tetragonal Ta₄Fe₅Ge (#123) by r2SCAN meta-GGA => near-Fermi-level density of states (DOS, window half-width ≈ 0.2 eV) 0.753 states/eV per atom, spin polarization near E_F 17.36 %, maximum local spin moment 2.165 μ_B